crystal & case & theory & transmission coefficient κ (Eckart tunneling, highest TS, 100 °C) & transmission coefficient κ (Eckart tunneling, highest TS, 200 °C) & transmission coefficient κ (Eckart tunneling, highest TS, 300 °C) & transmission coefficient κ (Eckart tunneling, highest TS, 400 °C) \\
\hline
(EtCp)Rh(CO)2 + HCOOH gas-phase protolysis to Rh(HCOO)(CO)2 + EtCpH & EtCpH: 1-ethylcyclopentadiene & ωB97M-V//ωB97X-D3(BJ) & 4.1 & 2.4 & 1.8 & 1.5 \\
gas-phase reaction Si(CH3)(NH2)3 + NH3 → Si(NH2)4 + CH4 & - & ωB97M-V//ωB97X-D3(BJ) & 2.3 & 1.6 & 1.4 & 1.3 \\
gas-phase protolysis Cu(P(CH3)3)Cp + HCl → Cu(P(CH3)3)Cl + CpH & - & ωB97M-V//ωB97X-D3(BJ) & 1 & 1 & 1 & 1 \\
the gas-phase protolysis Mo(CH2CHCH2)Cp(CO)2 + (CH3)3CNH2 → Mo((CH3)3CNH)Cp(CO)2 + CH3CHCH2 & - & ωB97M-V//ωB97X-D3(BJ) & 2.7 & 1.8 & 1.5 & 1.3 \\
the gas-phase abstraction Rh(Me-amd)(CO)2 + Cl → Rh(CH3NC(CH3)NCH2)(CO)2 + HCl & Me-amd: N,N'-dimethylacetamidinate & ωB97M-V//ωB97X-D3(BJ) & 1 & 1 & 1 & 1 \\
the gas-phase insertion WF6 + SiHCl → W(SiHClF)F5 & - & ωB97M-V//ωB97X-D3(BJ) & 1 & 1 & 1 & 1 \\
the gas-phase oxidative addition Ir(hfac)(CO)2 + SiH4 → IrH(SiH3)(hfac)(CO)2 & hfac: hexafluoroacetylacetonate & ωB97M-V//ωB97X-D3(BJ) & 1 & 1 & 1 & 1 \\
gas-phase silylation NbH3Cp2 + SiH4 → NbH2(SiH3)Cp2 + H2 & - & ωB97M-V//ωB97X-D3(BJ) & 4 & 2.1 & 1.6 & 1.4 \\
gas-phase abstraction Zr(N(CH3)2)4 + CH3 → Zr(CH3NCH2)(N(CH3)2)3 + CH4 & - & ωB97M-V//ωB97X-D3(BJ) & 4.5 & 2.4 & 1.8 & 1.5 \\
gas-phase silylation Sc(acac)3 + SiH4 → Sc(SiH3)(acac)2 + Hacac & Hacac: acetylacetone (enol), acac: acetylacetonate & ωB97M-V//ωB97X-D3(BJ) & 1 & 1 & 1 & 1 \\
the gas-phase protolysis SiCl4 + CH3CH2OH → SiCl3OCH2CH3 + HCl & - & ωB97M-V//ωB97X-D3(BJ) & 1.1 & 1 & 1 & 1 \\
gas-phase hydride-for-chloride exchange Cp2WH2 + TiCl4 → Cp2WHCl + TiHCl3 & - & ωB97M-V//ωB97X-D3(BJ) & 1 & 1 & 1 & 1 \\
the gas-phase abstraction MoO2(acac)2 + CH3 → MoO2(CH3C(O)CHC(CH2)O)(acac) + CH4 & acac: acetylacetonate & ωB97M-V//ωB97X-D3(BJ) & 7.1 & 3.2 & 2.2 & 1.8 \\
gas-phase abstraction Sb(N(CH3)2)3 + O → Sb(CH3NCH2)(N(CH3)2)2 + OH & - & ωB97M-V//ωB97X-D3(BJ) & 1 & 1 & 1 & 1 \\
gas-phase reaction TiI4 + PH3 → Ti(PH2)I3 + HI & - & ωB97M-V//ωB97X-D3(BJ) & 1.3 & 1.2 & 1.1 & 1.1 \\
gas-phase protolysis SiCl(CH3)3 + CH3C(O)OH → Si(CH3)3(OC(CH3)(O)) + HCl & - & ωB97M-V//ωB97X-D3(BJ) & 1 & 1 & 1 & 1 \\